Calculated properties

DD-PBE0 on HSE06 geometries predicts that a Sr-on-Hf substitution paired with a Nb-on-Hf substitution (Sr_Hf–Nb_Hf) in baddeleyite-type hafnium(IV) oxide (charge 0, spin 1/2, about C1 symmetry, nucleus: O with 1 O at 2.08 Å and 4 Hf at 2.19 to 2.46 Å, 2.08 Å from the atom with the most spin) (remark: this charge is never the stable one) has a Fermi contact hyperfine coupling a_iso of ¹⁷O of -77.3 MHz, an A_dip(¹⁷O) (A∥ = A_iso + 2A_dip) of -69.4 MHz, a ¹⁷O CQ of -6.43 MHz and a local spin population from Voronoi analysis of 0.424 electrons.
HSE06 gives a Hf-on-Al substitution paired with a Hf-on-Al substitution (Hf_Al–Hf_Al) in alpha-aluminum(III) oxide (R-3c) (charge 0, spin 1, about Ci symmetry, nucleus: O with 3 Al at 1.84 to 2.11 Å and 1 Hf at 2.11 Å, 2.11 Å from the atom with the most spin, mean of 2 alike) (remark: the ground state is unsure) a Fermi contact hyperfine coupling a_iso of ¹⁷O of -1.63 MHz, an A_dip(¹⁷O) (A∥ = A_iso + 2A_dip) of -2.19 MHz, a ¹⁷O CQ of 2.68 MHz, an asymmetry parameter η of 0.55, a local spin population from Voronoi analysis of 0.053 electrons and a p-projected spin magnetization within the atom's PAW sphere of 0.012 electrons.
DD-PBE0 on HSE06 geometries predicts that a missing O atom paired with a Sr-on-Hf substitution (v_O–Sr_Hf) in HfZrO4 (hafnium zirconate) (Pc) (polar orthorhombic phase, Hf and Zr in alternate (001) planes, charge -1, spin 1/2, on the O site with 2 Hf and 1 Zr at a mean 2.11 Å, about C1 symmetry, nucleus: O with 2 Hf at 2.03 to 2.23 Å and 1 Zr at 2.15 Å, 4.03 Å from the atom with the most spin) has a Fermi contact hyperfine coupling a_iso of ¹⁷O of -7.45 MHz, an A_dip(¹⁷O) (A∥ = A_iso + 2A_dip) of -1.93 MHz, a ¹⁷O CQ of 1.59 MHz and a local spin population from Voronoi analysis of 0.035 electrons.
HSE06 predicts that a Ni-on-Ti substitution (Ni_Ti) in anatase (titanium(IV) oxide) (charge -2, spin 1, about D2d symmetry, nucleus: O with 2 Ti at 1.83 to 1.91 Å and 1 Ni at 2.01 Å, 2.01 Å from the atom with the most spin, mean of 4 alike) has a Fermi contact hyperfine coupling a_iso of ¹⁷O of -22.9 MHz, an A_dip(¹⁷O) (A∥ = A_iso + 2A_dip) of -2.94 MHz, a ¹⁷O CQ of -1.19 MHz, an asymmetry parameter η of 0.15, a local spin population from Voronoi analysis of 0.027 electrons and a net s-electron spin within the atom's projector augmented-wave sphere of 0.005 electrons.
DD-PBE0 on HSE06 geometries gives a Li-on-Ga substitution paired with an In-on-Ga substitution (Li_Ga–In_Ga) in monoclinic gallium sesquioxide (charge -1, spin 1/2, on the Ga site with 4 O at a mean 1.84 Å and the Ga site with 6 O at a mean 2.00 Å, about C1 symmetry, nucleus: O with 1 Ga at 1.98 Å, 1 Li at 2.00 Å and 1 In at 2.17 Å, with the most spin) a Fermi contact hyperfine coupling a_iso of ¹⁷O of -46.4 MHz, an A_dip(¹⁷O) (A∥ = A_iso + 2A_dip) of -133 MHz, a ¹⁷O CQ of -14.6 MHz and a local spin population from Voronoi analysis of 0.908 electrons.
r2SCAN on HSE06 geometries predicts that a Ge-on-La substitution paired with an Al-on-La substitution (Ge_La–Al_La) in A-type lanthanum sesquioxide (charge 0, spin 1/2, about C1 symmetry, nucleus: O with 5 La at 2.46 to 2.87 Å, 2.96 Å from the atom with the most spin) (remark: this charge is never the stable one; in a test radical the isotropic part was over 25% off the all-electron value) has a Fermi contact hyperfine coupling a_iso of ¹⁷O of -21.1 MHz and an A_dip(¹⁷O) (A∥ = A_iso + 2A_dip) of -8.18 MHz.
DD-PBE0 on HSE06 geometries gives interstitial Li paired with a Cu-on-Zn substitution (Li_i–Cu_Zn) in wurtzite zinc monoxide (P63mc) (charge +1, spin 1/2, about C1 symmetry, nucleus: O with 1 Cu at 1.89 Å and 3 Zn at 1.98 to 2.04 Å, 1.89 Å from the atom with the most spin) a Fermi contact hyperfine coupling a_iso of ¹⁷O of -23.5 MHz, an A_dip(¹⁷O) (A∥ = A_iso + 2A_dip) of -13.7 MHz, a ¹⁷O CQ of -1.51 MHz and a local spin population from Voronoi analysis of 0.077 electrons.
HSE06 gives N on O's site next to N on O's site in MgO (Fm-3m) (charge +3, spin 1/2, about C2v symmetry, nucleus: O with 6 Mg at 1.91 to 2.18 Å, 3.03 Å from the atom with the most spin, mean of 2 alike) a Fermi contact hyperfine coupling a_iso of ¹⁷O of -1.47 MHz, an A_dip(¹⁷O) (A∥ = A_iso + 2A_dip) of -1.10 MHz, a ¹⁷O CQ of -0.63 MHz, an asymmetry parameter η of 0.55, a local spin population from Voronoi analysis of 0.005 electrons and a p-projected spin magnetization within the atom's PAW sphere of 0.004 electrons.